First-principles data

Compound & Theory & Remark & Reaction energy with each species adsorbed separately [eV] \\
\hline
surface reaction CHCCHCCH_ads → CHCCHCC_ads + H_ads on single-crystal Ir(100) & rev-vdW-DF2 & not checked against measurements & 0.27 \\